Calculated properties

At the HISS level, a neutral B interstitial in Y3AsS2 [Immm] (30-atom cell) shows a density of electronic states g(E) within roughly 0.4 eV on either side of the Fermi level of 0.295 states/eV per atom. According to r²SCAN, the Ni_Cu defect in CoCuAl [F-43m, cubic] (1 in 16) has a density of electronic states g(E) within roughly 0.4 eV on either side of the Fermi level of 0.475 states/eV per atom, a spin polarization around the Fermi energy of -23.97 %, a net magnetic moment of the simulation cell (spin only) of 27.67 μB and a maximum site-projected spin moment of 1.834 μB. According to r2SCAN+SOC, In₁₀Sn₄Bi [I4/m, tetragonal] has a density of electronic states g(E) within roughly 0.4 eV on either side of the Fermi level of 0.395 states/eV per atom. At the PBEsol level, HfZr3Ta4Nb4 [Cm] shows a density of electronic states g(E) within roughly 0.4 eV on either side of the Fermi level of 1.330 states/eV per atom and an energy of mixing ΔE_mix (reference states: HfTaNb and ZrTaNb, both in space group P3m1) of 0.076 meV per atom. According to PBEsol, Cu₄GaTe₅ [Cm, monoclinic] has a density of electronic states g(E) within roughly 0.4 eV on either side of the Fermi level of 0.508 states/eV per atom. At the r²SCAN level, Bi substituting for Ge in Ge2SnTe4 [P-1] (1 in 10) shows a density of electronic states g(E) within roughly 0.4 eV on either side of the Fermi level of 0.374 states/eV per atom. According to PBEsol, TaNb2Mo5 [I4/mmm] has a density of electronic states g(E) within roughly 0.4 eV on either side of the Fermi level of 0.568 states/eV per atom. According to r²SCAN, Pt2SeS2Te [P1] has a density of electronic states g(E) within roughly 0.4 eV on either side of the Fermi level of 0.219 states/eV per atom.